Calculated properties

Formula  System  Theory  Remark  Result
gaseous WCl5(NHMe)  name: pentachloro(methylamido)tungsten  binary-encounter-Bethe (BEB) theory on G0W0 levels//ωB97X-D3(BJ)  not checked against measurements  total electron impact ionisation cross-section at 12 eV 0.803 Å²; total electron impact ionisation cross-section at 15 eV 4.32 Å²; total electron impact ionisation cross-section at 20 eV 11.1 Å²; total electron impact ionisation cross-section at 30 eV 20.1 Å²; total electron impact ionisation cross-section at 50 eV 26.9 Å²; total electron impact ionisation cross-section at 70 eV 28.0 Å²
gaseous GaF3(PMe3)  name: trifluoro(trimethylphosphine)gallium  binary-encounter-Bethe (BEB) theory on G0W0 levels//ωB97X-D3(BJ)  not checked against measurements  total electron impact ionisation cross-section at 12 eV 0.0751 Å²; total electron impact ionisation cross-section at 15 eV 0.886 Å²; total electron impact ionisation cross-section at 20 eV 4.43 Å²; total electron impact ionisation cross-section at 30 eV 10.4 Å²; total electron impact ionisation cross-section at 50 eV 16.1 Å²; total electron impact ionisation cross-section at 70 eV 17.8 Å²
gaseous P(CF3)2  name: bis(trifluoromethyl)phosphorus  binary-encounter-Bethe (BEB) theory on G0W0 levels//ωB97X-D3(BJ)  not checked against measurements  total electron impact ionisation cross-section at 12 eV 0.0685 Å²; total electron impact ionisation cross-section at 15 eV 0.524 Å²; total electron impact ionisation cross-section at 20 eV 2.08 Å²; total electron impact ionisation cross-section at 30 eV 5.92 Å²; total electron impact ionisation cross-section at 50 eV 10.2 Å²; total electron impact ionisation cross-section at 70 eV 12.0 Å²
gaseous tfac  name: the neutral radical of the trifluoroacetylacetonato ligand  binary-encounter-Bethe (BEB) theory on G0W0 levels//ωB97X-D3(BJ)  not checked against measurements  total electron impact ionisation cross-section at 12 eV 0.147 Å²; total electron impact ionisation cross-section at 15 eV 0.771 Å²; total electron impact ionisation cross-section at 20 eV 3.17 Å²; total electron impact ionisation cross-section at 30 eV 8.11 Å²; total electron impact ionisation cross-section at 50 eV 13.3 Å²; total electron impact ionisation cross-section at 70 eV 15.3 Å²
gaseous SiF(NCO)  name: fluoro(isocyanato)silicon  binary-encounter-Bethe (BEB) theory on G0W0 levels//ωB97X-D3(BJ)  not checked against measurements  total electron impact ionisation cross-section at 12 eV 0.198 Å²; total electron impact ionisation cross-section at 15 eV 0.875 Å²; total electron impact ionisation cross-section at 20 eV 2.38 Å²; total electron impact ionisation cross-section at 30 eV 5.05 Å²; total electron impact ionisation cross-section at 50 eV 7.56 Å²; total electron impact ionisation cross-section at 70 eV 8.35 Å²
gaseous GaH2F  name: fluorodihydridogallium  binary-encounter-Bethe (BEB) theory on G0W0 levels//ωB97X-D3(BJ)  not checked against measurements  total electron impact ionisation cross-section at 12 eV 0.00533 Å²; total electron impact ionisation cross-section at 15 eV 0.341 Å²; total electron impact ionisation cross-section at 20 eV 1.32 Å²; total electron impact ionisation cross-section at 30 eV 2.79 Å²; total electron impact ionisation cross-section at 50 eV 4.26 Å²; total electron impact ionisation cross-section at 70 eV 4.79 Å²
gaseous CFClBrI  name: bromochlorofluoroiodomethane  binary-encounter-Bethe (BEB) theory on G0W0 levels//ωB97X-D3(BJ)  not checked against measurements  total electron impact ionisation cross-section at 12 eV 0.771 Å²; total electron impact ionisation cross-section at 15 eV 2.99 Å²; total electron impact ionisation cross-section at 20 eV 6.46 Å²; total electron impact ionisation cross-section at 30 eV 11.1 Å²; total electron impact ionisation cross-section at 50 eV 14.6 Å²; total electron impact ionisation cross-section at 70 eV 15.1 Å²
gaseous WO2(OEt)2  name: diethoxodioxotungsten  binary-encounter-Bethe (BEB) theory on G0W0 levels//ωB97X-D3(BJ)  not checked against measurements  total electron impact ionisation cross-section at 12 eV 0.280 Å²; total electron impact ionisation cross-section at 15 eV 2.10 Å²; total electron impact ionisation cross-section at 20 eV 6.75 Å²; total electron impact ionisation cross-section at 30 eV 13.9 Å²; total electron impact ionisation cross-section at 50 eV 20.3 Å²; total electron impact ionisation cross-section at 70 eV 22.2 Å²
gaseous GeCl3(OCH2CF3)  name: trichloro(2,2,2-trifluoroethoxy)germane  binary-encounter-Bethe (BEB) theory on G0W0 levels//ωB97X-D3(BJ)  not checked against measurements  total electron impact ionisation cross-section at 12 eV 0.00399 Å²; total electron impact ionisation cross-section at 15 eV 1.48 Å²; total electron impact ionisation cross-section at 20 eV 5.51 Å²; total electron impact ionisation cross-section at 30 eV 12.2 Å²; total electron impact ionisation cross-section at 50 eV 18.6 Å²; total electron impact ionisation cross-section at 70 eV 20.4 Å²
gaseous CrO2(OiPr)2  name: diisopropoxodioxochromium  binary-encounter-Bethe (BEB) theory on Hartree-Fock orbitals with an ωB97M-V threshold  not checked against measurements; its ionization threshold is unsure  total electron impact ionisation cross-section at 12 eV 0.165 Å²; total electron impact ionisation cross-section at 15 eV 1.05 Å²; total electron impact ionisation cross-section at 20 eV 5.25 Å²; total electron impact ionisation cross-section at 30 eV 12.6 Å²; total electron impact ionisation cross-section at 50 eV 19.8 Å²; total electron impact ionisation cross-section at 70 eV 22.1 Å²
gaseous SnFCl2  name: dichlorofluorotin  binary-encounter-Bethe (BEB) theory on G0W0 levels//ωB97X-D3(BJ)  not checked against measurements  total electron impact ionisation cross-section at 12 eV 0.123 Å²; total electron impact ionisation cross-section at 15 eV 1.32 Å²; total electron impact ionisation cross-section at 20 eV 4.01 Å²; total electron impact ionisation cross-section at 30 eV 7.64 Å²; total electron impact ionisation cross-section at 50 eV 10.6 Å²; total electron impact ionisation cross-section at 70 eV 11.2 Å²
gaseous IrCl3Br  name: bromotrichloroiridium  binary-encounter-Bethe (BEB) theory on G0W0 levels//ωB97X-D3(BJ)  not checked against measurements; a ground state's spin is unsure  total electron impact ionisation cross-section at 12 eV 0.606 Å²; total electron impact ionisation cross-section at 15 eV 3.33 Å²; total electron impact ionisation cross-section at 20 eV 8.36 Å²; total electron impact ionisation cross-section at 30 eV 14.7 Å²; total electron impact ionisation cross-section at 50 eV 19.5 Å²; total electron impact ionisation cross-section at 70 eV 20.2 Å²
gaseous Si(OH)(OMe)3  name: hydroxytrimethoxysilane  binary-encounter-Bethe (BEB) theory on G0W0 levels//ωB97X-D3(BJ)  not checked against measurements  total electron impact ionisation cross-section at 12 eV 0.201 Å²; total electron impact ionisation cross-section at 15 eV 1.59 Å²; total electron impact ionisation cross-section at 20 eV 5.26 Å²; total electron impact ionisation cross-section at 30 eV 11.3 Å²; total electron impact ionisation cross-section at 50 eV 16.8 Å²; total electron impact ionisation cross-section at 70 eV 18.5 Å²
gaseous PtBr2  name: platinum dibromide  binary-encounter-Bethe (BEB) theory on G0W0 levels//ωB97X-D3(BJ)  not checked against measurements  total electron impact ionisation cross-section at 12 eV 0.701 Å²; total electron impact ionisation cross-section at 15 eV 3.18 Å²; total electron impact ionisation cross-section at 20 eV 6.88 Å²; total electron impact ionisation cross-section at 30 eV 11.3 Å²; total electron impact ionisation cross-section at 50 eV 14.4 Å²; total electron impact ionisation cross-section at 70 eV 14.7 Å²
gaseous GeOI2  name: diiodooxogermanium  binary-encounter-Bethe (BEB) theory on G0W0 levels//ωB97X-D3(BJ)  not checked against measurements  total electron impact ionisation cross-section at 12 eV 0.903 Å²; total electron impact ionisation cross-section at 15 eV 3.48 Å²; total electron impact ionisation cross-section at 20 eV 7.16 Å²; total electron impact ionisation cross-section at 30 eV 11.7 Å²; total electron impact ionisation cross-section at 50 eV 14.6 Å²; total electron impact ionisation cross-section at 70 eV 14.8 Å²
gaseous Ti(CF3)Cl3  name: trichloro(trifluoromethyl)titanium  binary-encounter-Bethe (BEB) theory on G0W0 levels//ωB97X-D3(BJ)  not checked against measurements  total electron impact ionisation cross-section at 12 eV 0.0189 Å²; total electron impact ionisation cross-section at 15 eV 1.37 Å²; total electron impact ionisation cross-section at 20 eV 5.10 Å²; total electron impact ionisation cross-section at 30 eV 10.8 Å²; total electron impact ionisation cross-section at 50 eV 16.0 Å²; total electron impact ionisation cross-section at 70 eV 17.5 Å²
gaseous SnClI3  name: chlorotriiodotin  binary-encounter-Bethe (BEB) theory on G0W0 levels//ωB97X-D3(BJ)  not checked against measurements  total electron impact ionisation cross-section at 12 eV 1.92 Å²; total electron impact ionisation cross-section at 15 eV 6.36 Å²; total electron impact ionisation cross-section at 20 eV 12.4 Å²; total electron impact ionisation cross-section at 30 eV 19.4 Å²; total electron impact ionisation cross-section at 50 eV 23.1 Å²; total electron impact ionisation cross-section at 70 eV 22.8 Å²
gaseous SiF3(OAc)  name: (acetato)trifluorosilane  binary-encounter-Bethe (BEB) theory on G0W0 levels//ωB97X-D3(BJ)  not checked against measurements  total electron impact ionisation cross-section at 12 eV 0.0180 Å²; total electron impact ionisation cross-section at 15 eV 0.320 Å²; total electron impact ionisation cross-section at 20 eV 2.07 Å²; total electron impact ionisation cross-section at 30 eV 6.09 Å²; total electron impact ionisation cross-section at 50 eV 10.4 Å²; total electron impact ionisation cross-section at 70 eV 12.0 Å²
gaseous Sn(OMe)4  name: tetramethoxotin  binary-encounter-Bethe (BEB) theory on Hartree-Fock orbitals with an ωB97M-V threshold  not checked against measurements  total electron impact ionisation cross-section at 12 eV 0.665 Å²; total electron impact ionisation cross-section at 15 eV 2.25 Å²
gaseous BMe2Et  name: ethyldimethylborane  binary-encounter-Bethe (BEB) theory on G0W0 levels//ωB97X-D3(BJ)  not checked against measurements  total electron impact ionisation cross-section at 12 eV 0.231 Å²; total electron impact ionisation cross-section at 15 eV 1.55 Å²; total electron impact ionisation cross-section at 20 eV 5.10 Å²; total electron impact ionisation cross-section at 30 eV 10.1 Å²; total electron impact ionisation cross-section at 50 eV 14.0 Å²; total electron impact ionisation cross-section at 70 eV 14.7 Å²
gaseous SiH3(nBu)  name: butylsilane  binary-encounter-Bethe (BEB) theory on G0W0 levels//ωB97X-D3(BJ)  not checked against measurements  total electron impact ionisation cross-section at 12 eV 0.131 Å²; total electron impact ionisation cross-section at 15 eV 1.94 Å²; total electron impact ionisation cross-section at 20 eV 5.86 Å²; total electron impact ionisation cross-section at 30 eV 11.5 Å²; total electron impact ionisation cross-section at 50 eV 15.6 Å²; total electron impact ionisation cross-section at 70 eV 16.3 Å²
gaseous CoCl2(OH2)  name: aquadichlorocobalt  binary-encounter-Bethe (BEB) theory on G0W0 levels//ωB97X-D3(BJ)  not checked against measurements  total electron impact ionisation cross-section at 12 eV 0.329 Å²; total electron impact ionisation cross-section at 15 eV 1.90 Å²; total electron impact ionisation cross-section at 20 eV 4.46 Å²; total electron impact ionisation cross-section at 30 eV 8.11 Å²; total electron impact ionisation cross-section at 50 eV 11.4 Å²; total electron impact ionisation cross-section at 70 eV 12.3 Å²
gaseous ReO3Me  name: methyltrioxorhenium  binary-encounter-Bethe (BEB) theory on Hartree-Fock orbitals with an ωB97M-V threshold  not checked against measurements  total electron impact ionisation cross-section at 12 eV 0.00908 Å²; total electron impact ionisation cross-section at 15 eV 0.620 Å²; total electron impact ionisation cross-section at 20 eV 2.43 Å²
gaseous In(O2CH)3  name: tris(formato)indium  binary-encounter-Bethe (BEB) theory on G0W0 levels//ωB97X-D3(BJ)  not checked against measurements  total electron impact ionisation cross-section at 12 eV 0.0391 Å²; total electron impact ionisation cross-section at 15 eV 1.29 Å²; total electron impact ionisation cross-section at 20 eV 4.36 Å²; total electron impact ionisation cross-section at 30 eV 9.94 Å²; total electron impact ionisation cross-section at 50 eV 15.9 Å²; total electron impact ionisation cross-section at 70 eV 18.0 Å²